Calculated properties

When CaMgAsN3 in P2_1 is calculated with r2SCAN+D4 (remark: doubtful: it includes the strain energy of another functional's geometry), the mixing enthalpy with respect to Cmc21 Mg2AsN3 and Cmc21 Ca2AsN3 is -2.083 meV atom⁻¹.